Simulation summary

CaLa2SnO6 [R-3] was studied in PBEsol, where its average volume per atom equals 14.4 Å³ per atom. Mn2Fe3Al4 [P-3m1, no. 164] (under an applied pressure of 12 GPa) was studied in HSE06, where its average volume per atom equals 12.6 Å³ per atom. Within PBEsol, V3FeN [Cmcm, no. 63] is found to have an average volume per atom of 10.7 Å³ per atom. MnNi3Pd [I4mm] was studied in MACE-MPA-0 (machine-learned potential), where its average volume per atom equals 12.4 Å³ per atom. AlNi2Cu5 [C2/m, no. 12] (under an applied pressure of 10 GPa) was studied in r²SCAN, where its average volume per atom equals 10.8 Å³ per atom. CoPdB2 [P21/c, no. 14] (-1% [010] uniaxial strain) was studied in PBEsol, where its average volume per atom equals 8.9 Å³ per atom. Within PBEsol, KSiO2H [Cmcm, no. 63] is found to have an average volume per atom of 24.0 Å³ per atom. Within r²SCAN, ordered Zr0.5Ti0.5Co [P4/mmm, no. 123] (P4/mmm ordering, 67% unlike pairs) is found to have an average volume per atom of 15.0 Å³ per atom.